First-principles data

1. Ge2AlTaO6 in R3: rev-vdW-DF2 formation energy from the elements -2.36 eV atom⁻¹
2. PdMg5 in P31m, #157, substitutional Ni on the Pd site, 1 in every 12 substituted: r²SCAN+rVV10 (remark: doubtful: it includes the strain energy of another functional's geometry) ΔE_sub 1.60 eV
3. Al4CdMnO8 in F-43m, #216: DFT-r2SCAN calculated band gap 2.46 eV
4. magnesium orthosilicate in P-3m1, #164, substitutional Ru on the Mg site (site 1 of 2), 1 in every 8 substituted: DFT-PBEsol (remark: doubtful) calculated largest gap near E_F 2.929 eV [measured: undoped Mg2SiO4 (forsterite, Pnma): band gap 8.7 eV (300 K, normal-incidence specular reflectance)]
5. AlGaIr2Ca2 in C2/c, #15, substitutional Ru on the Ir site, 1 in every 8 substituted: HSEsol DOS near E_F (about ±0.4 eV) 0.350 states/eV per atom
6. Y8As4P3S in R-3m, #166, neutral As-on-P antisite defect, 32-site supercell: DFT-r2SCAN DOS near E_F (about ±0.4 eV) 0.161 states/eV per atom
7. PtAgCu5Al in R3m, Li substituting for Ag, 1 in 4: DFT-r2SCAN DOS near E_F (about ±0.4 eV) 0.333 states/eV per atom
8. α-Sn in Fd-3m, Li substituting for Sn, 1 in 32: DFT-r2SCAN DOS near E_F (about ±0.4 eV) 0.270 states/eV per atom
9. Ti5TaSb2 in P-4m2, neutral Ti-on-Sb antisite, 32-atom cell, from the pure elements: DFT-r2SCAN defect formation energy 1.40 eV
10. Zn3CdSe3Te in P3m1, #156: Stillinger-Weber (force field) (remark: without LO-TO splitting) maximum zone-center phonon frequency (no LO-TO splitting) 323 cm^-1
11. AlGa2N3 in Cc, #9, substitutional Cd on the Al site, 1 in every 6 substituted: DFT-r2SCAN a-axis length 9.529 Å, b lattice parameter 5.509 Å, unit cell dimension c 6.072 Å, avg. dopant–NN distance (4 neighbors) 2.162 Å, volume change per atom 2.585 %
12. Zr6Ga2P in P-62m: N12 DOS near E_F (about ±0.4 eV) 0.945 states/eV per atom
13. Al3Ni9C in P4/mmm, #123, substitutional Pb on the Al site (site 1 of 2), x_Pb = 16.7%: DFT-PBEsol (remark: doubtful: the average over energy may be far from the value at the Fermi level itself, and can even change the other way) DOS near E_F (about ±0.4 eV) 0.598 states/eV per atom
14. thortveitite (scandium disilicate) in C2/m, #12, substitutional Br on the O site (site 3 of 3), 1 in every 21 substituted: GW (G₀W₀@r²SCAN) calculated largest gap near E_F 5.326 eV, calculated E_LUMO − E_HOMO 1.567 eV
15. Ga2YLa in P4/mmm, #123, (1 1 0) facet, film thickness 5.1 Å: optPBE-vdW DOS near E_F (about ±0.2 eV) 0.917 states/eV per atom
16. Ge5Te6 in C2/m, #12, substitutional Sb on the Ge site (site 1 of 3), 1 in every 15 substituted: DFT-HSE06 ΔE_sub -0.30 eV
17. Pt2IrMo3 in P2/m, #10, (1 0 0) facet, film thickness 14.6 Å: v2-sregTM WF 5.11 eV
18. Pt2Mg5Ba in Immm, #71, (0 1 0) facet, film thickness 12.2 Å: DFT-r2SCAN surface energy 0.76 J m-2
19. Ga2Li2Se3S in C2, #5: PET-MAD-S 1.6+D3(BJ) (machine-learned potential) V/N 22.0 Å³ per atom
20. Pt3Rh8 in C2/m, #12: DFT-HSE06 DOS near E_F (about ±0.4 eV) 1.043 states/eV per atom
21. Al3AuPt2Zr3 in P-62m, #189, (10-10) facet, film thickness 11.8 Å: r²SCAN+SOC WF 3.67 eV
22. GdZnPO in R-3m, (11-20) surface, 3.9 Å film: DFT-PBEsol maximum spin magnetic moment on a single atom 6.787 μB
23. La6CSb2 in Fm-3m, #225, (1 1 1) facet, film thickness 5.8 Å: mBEEF WF 2.75 eV
24. Zn2BaSi2 in I4/mmm, #139, (1 0 0) facet, film thickness 6.7 Å: DFT-r2SCAN surface energy 0.89 J m-2
25. Pd3Pt5 in P4/mmm, #123: EAM (force field) Voigt–Reuss–Hill shear modulus 63.43 GPa, E_VRH 176.5 GPa, elastic tensor component C11 373.1 GPa, elastic tensor component C12 205.8 GPa, elastic tensor component C13 241.2 GPa, elastic tensor component C33 318.3 GPa
26. Ni5Ir in P-62m, #189, (10-10) facet, film thickness 11.3 Å: DFT-PBEsol calculated band gap 0.00 eV
27. CoNi3 in P-6m2, neutral Ni-on-Co antisite, 36-atom cell: DFT-r2SCAN avg. 1NN radial relaxation around the defect (+ outward, − inward) 0.001 Å, maximum change in position of a host atom 0.003 Å
28. PtNi4Pd4 in I4/mmm, #139: HISS magnetic moment per atom 0.53 μB/atom
29. ScIn3S6 in R3: DFT-PBEsol calculated largest gap near E_F 1.437 eV, calculated E_LUMO − E_HOMO 1.437 eV
30. Al3RhRu3Ti in P4mm, #99, substitutional Hf on the Ti site, 1 in every 4 substituted: DFT-HSE06 DOS near E_F (about ±0.4 eV) 0.331 states/eV per atom
31. NiCo2TaSi5 in P3m1, #156, (11-20) facet, film thickness 7.6 Å: DFT-HSE06 calculated band gap 0.00 eV
32. AlAuClBr3, substitutional Se on the Br site (site 2 of 3) in a sheet, 1 in every 18 substituted: DFT-PBEsol (remark: doubtful) electron affinity (EA) 5.90 eV